formula  symmetry  theory  remark  net spin moment [Bohr magnetons per atom]
HgGd2S4  No. 122  r²SCAN  -  0.00
V4BaO9  No. 13  HSE  the magnetic order is undecided  0.00
ReNb12Bi3O36  No. 1  r²SCAN  the magnetic order is undecided  0.04
Fe8Mn7La8Ca8SiO48  No. 1  r²SCAN+U  -  0.76
alpha-LaB3O6  -  r²SCAN  -  0.00
Sn7ZrBa16O32  No. 12  r²SCANh  -  0.00
AgNaGe  No. 44  r²SCAN  -  0.00
SnHgAg2Te3S  No. 8  r²SCAN  -  0.00
Bi3Sr4  No. 220  GGA-PBEsol  -  0.00
MnIrO4  Cmmm  r²SCAN  -  0.35
Sn16CdBe15P32  No. 81  r²SCAN  -  0.00
ordered Mg0.25Cd0.75Te  No. 215  r²SCAN  -  0.00
Cu2InAlSe4  I-4  HSEsol  -  0.00
Ag2TeBr6  No. 148  r²SCAN+rVV10  -  0.00
TlCl2  No. 88  r²SCAN+rVV10  -  0.00
Al4NiTb2Si2  No. 139  r²SCAN  4f moments left out  0.00